Calculated properties

With r²SCAN+rVV10 shifted to the HSE06 gap, we obtain for AgIn$_{3}$Te$_{4}$ (space group P-4m2, tetragonal) a RI (long-wavelength limit) of 3.03, a high-frequency dielectric constant ε$_{∞}$ of 9.19, a 589 nm refractive index of 2.95, a long-wavelength refractive-index anisotropy of 0.465, a birefringence value (Δn) at λ = 589 nm of 0.127 and a lowest photon energy with direct absorption coefficient α$_{dir}$ ≥ 1 μm⁻¹ of 1.13 eV. With r²SCAN shifted to the HSE06 gap + SOC, we obtain for Bi$_{6}$F$_{8}$O$_{5}$ (space group P1, triclinic) a RI (long-wavelength limit) of 2.12, a high-frequency dielectric constant ε$_{∞}$ of 4.52, a 589 nm refractive index of 2.20, a long-wavelength refractive-index anisotropy of 0.089, a birefringence value (Δn) at λ = 589 nm of 0.104 and an Abbe number V$_{d}$ of 21. Calculations on U$_{3}$F$_{12}$·H$_{2}$O (space group Cm, monoclinic) with r²SCAN+U shifted to the HSE06 gap yield a RI (long-wavelength limit) of 1.61, a high-frequency dielectric constant ε$_{∞}$ of 2.60, a 589 nm refractive index of 1.63, a long-wavelength refractive-index anisotropy of 0.003, a birefringence value (Δn) at λ = 589 nm of 0.003 and an Abbe number V$_{d}$ of 37. Calculations on Rb2Zn3F8 (space group C2/m) with r²SCAN shifted to the HSE06 gap yield a RI (long-wavelength limit) of 1.43, a high-frequency dielectric constant ε$_{∞}$ of 2.05, a 589 nm refractive index of 1.44, a long-wavelength refractive-index anisotropy of 0.009, a birefringence value (Δn) at λ = 589 nm of 0.010 and an Abbe number V$_{d}$ of 92. With r²SCAN shifted to the HSE06 gap + SOC, we obtain for BaK$_{2}$O$_{7}$Pa$_{2}$ (space group I4/mmm, tetragonal) a RI (long-wavelength limit) of 1.85, a high-frequency dielectric constant ε$_{∞}$ of 3.41, a 589 nm refractive index of 1.88, a long-wavelength refractive-index anisotropy of 0.043, a birefringence value (Δn) at λ = 589 nm of 0.044 and an Abbe number V$_{d}$ of 40. Calculations on BiF3 (space group Pnma) with r²SCAN shifted to the HSE06 gap + SOC yield a RI (long-wavelength limit) of 1.88, a high-frequency dielectric constant ε$_{∞}$ of 3.54, a 589 nm refractive index of 1.92, a long-wavelength refractive-index anisotropy of 0.061, a birefringence value (Δn) at λ = 589 nm of 0.062 and an Abbe number V$_{d}$ of 29. Experimentally, BiF3 (cubic, Fm-3m) has a refractive index of 1.74 (at 589 nm). With r²SCAN+rVV10 shifted to the HSE06 gap, we obtain for AuSe$_{3}$SrY (space group Cmcm, orthorhombic) a RI (long-wavelength limit) of 2.72, a high-frequency dielectric constant ε$_{∞}$ of 7.40, a 589 nm refractive index of 3.05, a long-wavelength refractive-index anisotropy of 0.038, a birefringence value (Δn) at λ = 589 nm of 0.102 and a lowest photon energy with direct absorption coefficient α$_{dir}$ ≥ 1 μm⁻¹ of 2.16 eV. Calculations on C30H24N10O2 (space group P-1) with r²SCAN+rVV10 shifted to the HSE06 gap yield a RI (long-wavelength limit) of 1.84, a high-frequency dielectric constant ε$_{∞}$ of 3.38, a 589 nm refractive index of 1.90, a long-wavelength refractive-index anisotropy of 0.405, a birefringence value (Δn) at λ = 589 nm of 0.471 and an Abbe number V$_{d}$ of 17. Calculations on BaGa$_{2}$Se$_{2}$Te$_{2}$ (space group Cccm, orthorhombic) with r²SCAN+rVV10 shifted to the HSE06 gap yield a RI (long-wavelength limit) of 2.55, a high-frequency dielectric constant ε$_{∞}$ of 6.52, a 589 nm refractive index of 2.80, a long-wavelength refractive-index anisotropy of 0.321, a birefringence value (Δn) at λ = 589 nm of 0.440 and a lowest photon energy with direct absorption coefficient α$_{dir}$ ≥ 1 μm⁻¹ of 2.73 eV. Calculations on Br$_{3}$Cl$_{2}$IK$_{6}$ (space group C2/m, monoclinic) with r²SCAN+rVV10 shifted to the HSE06 gap yield a RI (long-wavelength limit) of 1.62, a high-frequency dielectric constant ε$_{∞}$ of 2.61, a 589 nm refractive index of 1.64, a long-wavelength refractive-index anisotropy of 0.001, a birefringence value (Δn) at λ = 589 nm of 0.001 and an Abbe number V$_{d}$ of 37. With r²SCAN shifted to the HSE06 gap, we obtain for Sn(PO4)(OH) (space group P-1) a RI (long-wavelength limit) of 1.65, a high-frequency dielectric constant ε$_{∞}$ of 2.73, a 589 nm refractive index of 1.67, a long-wavelength refractive-index anisotropy of 0.032, a birefringence value (Δn) at λ = 589 nm of 0.032 and an Abbe number V$_{d}$ of 64. With r²SCAN+U+rVV10 shifted to the HSE06 gap, we obtain for Br$_{2}$Cl$_{2}$MnTl$_{2}$ (space group C2/m, monoclinic) a RI (long-wavelength limit) of 2.05, a high-frequency dielectric constant ε$_{∞}$ of 4.22, a 589 nm refractive index of 2.12, a long-wavelength refractive-index anisotropy of 0.063, a birefringence value (Δn) at λ = 589 nm of 0.073 and an Abbe number V$_{d}$ of 21. With r²SCAN shifted to the HSE06 gap, we obtain for Ge$_{3}$Mg$_{2}$O$_{8}$ (space group C2/m, monoclinic) a RI (long-wavelength limit) of 1.78, a high-frequency dielectric constant ε$_{∞}$ of 3.17, a 589 nm refractive index of 1.80, a long-wavelength refractive-index anisotropy of 0.051, a birefringence value (Δn) at λ = 589 nm of 0.053 and an Abbe number V$_{d}$ of 59. With r²SCAN shifted to the HSE06 gap + SOC, we obtain for Bi$_{2}$CsCuS$_{4}$ (space group Cmc2$_{1}$, orthorhombic) a RI (long-wavelength limit) of 3.50, a high-frequency dielectric constant ε$_{∞}$ of 12.3, a 589 nm refractive index of 3.98, a long-wavelength refractive-index anisotropy of 0.279, a birefringence value (Δn) at λ = 589 nm of 0.364 and a lowest photon energy with direct absorption coefficient α$_{dir}$ ≥ 1 μm⁻¹ of 0.86 eV. Calculations on BaInLaS$_{4}$ (space group P2$_{1}$/m, monoclinic) with r²SCAN+rVV10 shifted to the HSE06 gap yield a RI (long-wavelength limit) of 2.33, a high-frequency dielectric constant ε$_{∞}$ of 5.44, a 589 nm refractive index of 2.45, a long-wavelength refractive-index anisotropy of 0.084, a birefringence value (Δn) at λ = 589 nm of 0.080 and a lowest photon energy with direct absorption coefficient α$_{dir}$ ≥ 1 μm⁻¹ of 3.52 eV. With r²SCAN+U shifted to the HSE06 gap, we obtain for Ag$_{2}$CrO$_{6}$P (space group C2/m, monoclinic) a RI (long-wavelength limit) of 2.26, a high-frequency dielectric constant ε$_{∞}$ of 5.09, a 589 nm refractive index of 2.64, a long-wavelength refractive-index anisotropy of 0.370, a birefringence value (Δn) at λ = 589 nm of 0.808 and a lowest photon energy with direct absorption coefficient α$_{dir}$ ≥ 1 μm⁻¹ of 1.98 eV.